First-principles data

| crystal | symmetry | case | method | remark | result |
|---|---|---|---|---|---|
| InNbO6Pb2 | No. 38 | - | DFT-PBE | - | reciprocal of the direction-averaged inverse hole effective mass 0.782 m0; Hill-averaged shear modulus G_H 23.57 GPa; Hill-averaged Young's modulus 64.04 GPa; ν_VRH 0.358; longitudinal sound speed in the polycrystalline material 3.681 km s⁻¹ |
| P4TlY3Zn | No. 215 | - | BLYP | - | reciprocal of the direction-averaged inverse hole effective mass 0.873 m0 |
| MgCdSnGeO6 | R3 | - | optB88-vdW | - | reciprocal of the direction-averaged inverse hole effective mass 2.064 m0 |
| CaO6SnSrTi | No. 47 | - | DFT-PBEsol | - | reciprocal of the direction-averaged inverse hole effective mass 1.101 m0 |
| O9Pb3Ti2Zr | No. 35 | strained +4.5% in shear between [010] and [100] | DFT-PBE | doubtful | reciprocal of the direction-averaged inverse hole effective mass 0.571 m0 |
| ZrTiO4 | P2/c | +2% biaxial strain in the (010) plane, other dimensions held | DFT-PBEsol | doubtful | reciprocal of the direction-averaged inverse hole effective mass 1.753 m0 |
| HfS8TiZr2 | No. 115 | - | DFT-PBEsol | - | reciprocal of the direction-averaged inverse hole effective mass 0.273 m0 |
| CaLiP | No. 189 | +2% (0001) biaxial strain, out-of-plane dimension fixed | AM05 | - | reciprocal of the direction-averaged inverse hole effective mass 0.320 m0; E_strain 5.248 meV per atom; average in-plane stress (σ_xx + σ_yy)/2 (tensile > 0) 2.165 GPa |